Calculated properties

formula; space group; method; shear modulus [GPa]; modulus of elasticity in tension [GPa]
Sr2Ni9Sn; Cmmm; DFT (r2SCAN); 56; 146
Ni2TiTe3; P2_1/m; r²SCAN+rVV10; 17; 45
Ag2HfSe2S; Cmc2_1; r²SCAN+rVV10; 12; 33
Zn2AuAlS4; I-42m; DFT-PBEsol; 27; 72
CoCu; R-3m; DFT (r2SCAN); 81; 213
scheelite-type europium(II) molybdate; -; r²SCAN+U; 39; 101
CsCl-type OsAl; -; DFT (r2SCAN); 133; 341
GaOF; P41212; DFT (r2SCAN); 31; 85
SrGaH5; Pnma; DFT (r2SCAN); 17; 41
SrPd3Ga2; P6/mmm; DFT (r2SCAN); 53; 137
CaRhGe; P4/nmm; DFT (r2SCAN); 47; 116
LaFeSi2; Cmcm; DFT (r2SCAN); 69; 166